- TiSi (Pnma, No. 62), interstitial phosphorus (P_i) diffusion, highest-lying saddle-point configuration for phosphorus migration in the [010] direction, with 2 Ti and 2 Si beside the migrating atom: DFT-r2SCAN QTAIM atomic charge q(P) -1.54 e, P Bader volume 18.0 Å³
- Ni (Fm-3m, No. 225), P–vacancy complex, ferromagnetic phase, 12 Ni in the first coordination shell of P: RPBE QTAIM atomic charge q(P) -0.35 e, P Bader volume 13.5 Å³, local magnetic moment on P 0.01 μB, net magnetic moment change vs. the perfect lattice -3.1 μB
- Ir(111), with a quarter layer of O in fcc hollows (2×2), P atom (bonded to 3 Cl, and to Ir of the surface) of intact adsorbed PCl3, coverage 0.98 per nm²: r²SCAN on r²SCAN+rVV10 geometries (remark: at best metastable, as a reacted form is lower) Bader charge on P in the ground state 1.80 e, Bader charge on P in the core-hole state, including the charge of the hole 0.79 e, adsorbate Bader electron gain in the core-hole state (overstates charge transfer) 1.01